Simulation summary

PtLa<sub>2</sub>Te [R-3m]
functional: r2SCAN+rVV10
450 nm reflectance: 34 %
550 nm reflectance: 24 %
633 nm reflectance: 20 %
650 nm reflectance: 21 %

VSbF<sub>10</sub> [P-1]
functional: r2SCAN+rVV10 shifted to the HSE06 gap
static index of refraction (electronic only): 1.56
high-frequency relative permittivity: 2.43
real part of the complex refractive index at 589 nm: 1.58
long-wavelength birefringence: 0.077
589 nm birefringence: 0.085
Abbe number (ν<sub>d</sub>): 35

FeNiIr2 [I-4m2]
functional: DFT (r2SCAN)
Fermi-level density of states g(E<sub>F</sub>) in the presence of SOC: 0.74 per eV per atom
cohesion energy calculated with SO coupling: 5.56 eV/atom

AlMnV<sub>4</sub> [C2/m]
functional: DFT (r2SCAN)
volume per atom: 13.5 Å3/atom

CaAgSn3 [Cmmm]
functional: DFT (r2SCAN)
unscreened Drude plasma energy: 4.54 eV
smallest principal value of unscreened ħω_p: 2.66 eV
ħω of the lowest plasmon: 12.33 eV
localized surface plasmon resonance quality factor −ε<sub>1</sub>/ε<sub>2</sub> at 633 nm: 0.31
absorptance averaged over the solar spectrum in the opaque limit: 34 %
VLT (10 nm film): 24 %

La6Ag5 [Immm]
functional: DFT (r2SCAN)
perceptual lightness L*: 78
CIE a*: 1
b* value: 5
C*: 5

LaCo2Ge [P63/mmc]
functional: DFT (r2SCAN)
magnetic moment at the La site: -0.12 Bohr magnetons
magnetic moment at the Co site: 1.64 Bohr magnetons

AgYSe<sub>2</sub> [P2<sub>1</sub>2<sub>1</sub>2<sub>1</sub>]
functional: GW (G0W0@r2SCAN)
calculated band gap: 2.36 eV

GaPd<sub>3</sub>Ni [C2/m]
functional: DFT (r2SCAN)
magnetisation μ<sub>0M</sub>: 0.19 T
P(E<sub>F</sub>): -41 %

BaPd4B [Pnma]
functional: DFT (r2SCAN)
magnitude of the B quadrupole coupling constant: 0.629 MHz
highest pure quadrupole resonance frequency of boron: 0.328 MHz

AlZnBa [Cmcm]
functional: r2SCAN+rVV10
remark: elastically unstable
density: 4.14 g/cm^3

Pd<sub>4</sub>Zr<sub>3</sub> [R-3]
functional: DFT (r2SCAN)
mean Bader charge on zirconium atoms: 1.70 e
mean Bader charge on palladium atoms: -1.27 e

Bi3SbAs4 [Pm-3m]
functional: r2SCAN+rVV10
bulk modulus: 73 GPa

MnH2C6O4S [#15]
functional: r2SCAN+rVV10
formation enthalpy: -0.67 eV/atom

RhSrAsO<sub>6</sub> [P312]
functional: DFT (r2SCAN)
in-plane (ab) hole effective mass: 1.3 mₑ
hole effective mass along c: 46 mₑ

C<sub>10</sub>H<sub>8</sub>BiCl<sub>3</sub>N<sub>2</sub> [P-1]
functional: r2SCAN+rVV10
dE_g/dP: -90.0 meV/GPa
calculated derivative of the band gap with respect to ln V: 1.20 eV
calculated logarithmic volume derivative of the minimum direct bandgap: 1.20 eV
modulus of hydrostatic compression: 13.3 GPa

CHAgO<sub>2</sub> [Pccn]
functional: r2SCAN+rVV10
volume per atom: 11.4 Å3/atom

In<sub>3</sub>ZnPd<sub>2</sub>La<sub>3</sub> [P-62m]
functional: DFT (r2SCAN)
magnitude of the Pd quadrupole coupling constant: 248 MHz
highest pure quadrupole resonance frequency of palladium: 74.3 MHz
electric field gradient V<sub>zz</sub> at Zn: -1.68 ×10²¹ V/m²
quadrupole asymmetry parameter for zinc: 0.00
magnitude of the Zn quadrupole coupling constant: 4.96 MHz
highest pure quadrupole resonance frequency of zinc: 1.49 MHz

Al<sub>6</sub>Ga<sub>2</sub>Rh [P-62m]
functional: DFT (r2SCAN)
450 nm reflectance: 68 %
550 nm reflectance: 71 %
633 nm reflectance: 70 %
650 nm reflectance: 70 %

Ni<sub>3</sub>CoSc<sub>4</sub> [P4/mmm]
functional: DFT (r2SCAN)
second-order elastic constant C<sub>11</sub>: 186 GPa
second-order elastic constant C<sub>12</sub>: 82.1 GPa
second-order elastic constant C<sub>13</sub>: 68.4 GPa
second-order elastic constant C<sub>33</sub>: 199 GPa
second-order elastic constant C<sub>44</sub>: 52.8 GPa
second-order elastic constant C<sub>66</sub>: 56.5 GPa

Co2TaS3 [P21/m]
functional: r2SCAN+rVV10
formation enthalpy: -0.65 eV/atom

WFeCa<sub>2</sub>O<sub>6</sub> [P1]
functional: r2SCAN+U
hole effective mass m<sub>h</sub>* at 7° to the [110] axis: 3.5 mₑ
hole effective mass at 14 degrees from the direction perpendicular to the ab plane: 20 mₑ

CuSc<sub>2</sub>Sb [Amm2]
functional: DFT (r2SCAN)
interband part of Im ε(ω) at a photon energy of 0.5 eV: 31
interband part of Im ε(ω) at a photon energy of 0.75 eV: 19
interband part of Im ε(ω) at a photon energy of 1 eV: 15
interband part of Im ε(ω) at a photon energy of 1.25 eV: 18
interband part of Im ε(ω) at a photon energy of 1.5 eV: 16
interband part of Im ε(ω) at a photon energy of 2 eV: 12

SrYAlS4 [P21/m]
functional: hybrid DFT (HSE06)
calculated lowest direct bandgap: 2.86 eV
calculated band gap with SOC: 2.66 eV